Simulation summary

## cubic PdSe₂(111), d_slab = 7.3 Å
r2SCAN meta-GGA results
remark: doubtful: it includes the strain energy of another functional's geometry
surface energy: 0.71 J/m²

## delta1-MoN(112̄0), d_slab = 7.1 Å
DFT (PBEsol) results
surface energy: 2.30 J/m²

## monoclinic Ga₂O₃(001), d_slab = 11.4 Å
DFT (PBE) results
surface energy: 1.00 J/m²

## NbPt2 (space group Immm), (010) surface, 4.0 Å film
DFT (PBEsol) results
surface energy: 2.89 J/m²

## CaCo₂P₂(100) (space group I4/mmm), d_slab = 7.6 Å
SevenNet-l3i5 (machine-learned potential) results
surface energy: 1.12 J/m²

## ZnSeO4 (space group P2/c), (001) surface, 7.2 Å film
WC results
remark: doubtful: it includes the strain energy of another functional's geometry
surface energy: 0.52 J/m²

## Cd (space group I4/mmm), (001) surface, 7.2 Å film
DFT (PBEsol) results
surface energy: 0.92 J/m²
observed: Cd (phase not stated): mean surface energy 0.67 J/m² (573 K)

## IrCo2 (space group Immm), (100) surface, 3.9 Å film
DFT (PBEsol) results
remark: doubtful
surface energy: 3.30 J/m²

## PtCu₃(010) (space group C2/m), d_slab = 6.8 Å
MEAM (force field) results
surface energy: 1.70 J/m²

## HfTiMo₂Si₄(100) (space group C2/m), d_slab = 18.8 Å
PET-OMat-S (machine-learned potential) results
surface energy: 2.04 J/m²

## ordered In₀.₂₅Ga₀.₇₅P(010) (space group Cm), d_slab = 3.9 Å
DFT (PBEsol) results
surface energy: 0.64 J/m²

## AuPS₄(100) (space group I4̄), d_slab = 6.6 Å
DFT (PBEsol) results
remark: doubtful: it includes the strain energy of another functional's geometry
surface energy: -0.12 J/m²

## SrPtIn2 (space group Cmcm), (001) surface, 3.9 Å film
MACE-MPA-0 (machine-learned potential) results
surface energy: 0.75 J/m²

## CuZnSe₂(112̄0) (space group R3m), d_slab = 3.9 Å
r2SCAN meta-GGA results
remark: doubtful: it includes the strain energy of another functional's geometry
surface energy: 0.42 J/m²

## fluorite-type NiSi₂(111), d_slab = 6.2 Å
DFT (PBEsol) results
surface energy: 1.26 J/m²

## In₂Al₃P₂As₃(112̄0) (space group R3m), d_slab = 6.1 Å
PET-OMat-S (machine-learned potential) results
surface energy: 0.64 J/m²

## K₂Ge₂CS(112̄0) (space group P3m1), d_slab = 5.2 Å
PET-OMat-S (machine-learned potential) results
surface energy: -0.17 J/m²

## MgHg₃ZnTe₅(100) (space group Imm2), d_slab = 4.5 Å
r2SCAN meta-GGA results
remark: doubtful: it includes the strain energy of another functional's geometry
surface energy: 0.18 J/m²

## ordered Ga₀.₆Al₀.₄Sb(100) (space group I4̄m2), d_slab = 4.4 Å
PBE+D3(BJ) results
remark: doubtful: it includes the strain energy of another functional's geometry
surface energy: 0.62 J/m²

## PbBi (space group P21/m), (010) surface, 4.5 Å film
DFT (PBEsol) results
surface energy: 0.30 J/m²

## TaMo (space group Cmmm), (100) surface, 6.4 Å film
EAM (force field) results
surface energy: 2.49 J/m²

## Mg₃H₂Cl₄(100) (space group I4/mmm), d_slab = 14.6 Å
DFT (PBEsol) results
surface energy: 0.17 J/m²

## In₂CS(112̄0) (space group P3m1), d_slab = 5.7 Å
DFT (PBEsol) results
surface energy: 0.93 J/m²

## ordered Sn₀.₅Ge₀.₅N(010) (space group Ima2), d_slab = 11.5 Å
optB88-vdW results
surface energy: 1.14 J/m²

## Li₃PS₂Se₂(100) (space group P4̄2₁m), d_slab = 9.2 Å
r2SCAN meta-GGA results
remark: doubtful: it includes the strain energy of another functional's geometry
surface energy: 0.28 J/m²

## Ba₂N(112̄0) (space group R3̄m), d_slab = 7.9 Å
PET-OMat-S (machine-learned potential) results
surface energy: 0.12 J/m²

## CaSeO₃(110) (space group Pnma), d_slab = 5.2 Å
PET-MAD-S 1.6+D3(BJ) (machine-learned potential) results
surface energy: 0.52 J/m²

## GaAlS₃(100) (space group C2/m), d_slab = 22.7 Å
DFT (PBE) results
surface energy: 0.16 J/m²

## ordered Si₁.₅Ge₀.₅C(100) (space group C2), d_slab = 5.1 Å
DFT-LDA results
remark: doubtful: it includes the strain energy of another functional's geometry
surface energy: 1.43 J/m²

## AlCu₂InO₄(112̄0) (space group P3̄m1), d_slab = 7.8 Å
MACE-MPA-0 (machine-learned potential) results
surface energy: 0.71 J/m²

## RuGe(110) (space group Pm3̄m), d_slab = 17.0 Å
r²SCAN+rVV10 results
remark: doubtful: it includes the strain energy of another functional's geometry
surface energy: 1.64 J/m²

## Ir₄ZnAlB₄(110) (space group C2/m), d_slab = 8.5 Å
PET-OMat-S (machine-learned potential) results
surface energy: 1.81 J/m²